Calculated properties

Q: What does HSE12 give for the rhombohedral Cd4HgS2Se3 (11-20) surface [R3m, no. 160] (slab thickness = 4.2 Å)?
A: The calculated bandgap is 2.94 eV.

Task: estimate the LDA result for the orthorhombic Ga3NPAs (010) surface [Imm2, no. 44] (slab thickness = 7.4 Å) (remark: doubtful: the gap is so narrow that the bands may be crossed or inverted).
Answer: calculated bandgap 0.02 eV